Computed values

HSE06 ΔSCF gives a Ga atom (bonded to 4 N at 1.94 to 1.96 Å; 3.4 Å from the defect's centre; 1.6 Å into the Al0.25Ga0.75N from the interface at the Ga face (0001) of GaN) at interstitial H (charge +1; 2.7 Å into the Al0.25Ga0.75N from the interface at the Ga face (0001) of GaN) in a stack of commensurately strained Al0.25Ga0.75N on (0001) GaN (remark: atoms' shifts narrowly missed their lab check; one small model of the interface; the alloy is an ordered stand-in) a Ga 2p core-level shift (CLS) referenced to the same atom in the defect-free cell of 0.32 eV.
HSE06 ΔSCF on r²SCAN geometries gives a Ga atom (neighbours O at 1.82, 1.84, 1.84 and 1.90 Å; nearest metal In at 3.01 Å; 2.5 Å from the defect) at interstitial H (charge +1; as a hydroxyl; nearest metals Ga at 2.5 Å, Zn at 2.5 Å, Zn at 2.7 Å, Ga at 2.8 Å and Ga at 3.0 Å) in amorphous InGaZnO4 (remark: not checked against measurements; a learned potential made the glass; includes a lasting rearrangement of the glass; without the cell's charged background, about 0.2 eV higher per unit of positive charge) a XPS chemical shift ΔE_b of the Ga 2p level relative to its mean in the defect-free film of 0.24 eV.